We ran r²SCAN on Ga$_5$P$_2$Sb$_3$ [#119] (on the lattice of Al5P2Sb3) and found that its lowest Γ-point phonon frequency excluding acoustic modes (imaginary reported as negative) is 51.54 cm-1. When In$_3$Cd$_3$P$_3$Se$_2$S [#8] (at 1.5 GPa) is calculated with HSE06, the lowest Γ-point phonon frequency excluding acoustic modes (imaginary reported as negative) is 45.18 cm-1. We ran HSE06 on B$_3$AlP$_3$As [#38] (at 4.5 GPa) and found that its lowest Γ-point phonon frequency excluding acoustic modes (imaginary reported as negative) is 58.90 cm-1. We ran HISS on GaInAsP [#115] (+1.5% uniaxial strain along [001]) and found that its lowest Γ-point phonon frequency excluding acoustic modes (imaginary reported as negative) is 58.91 cm-1.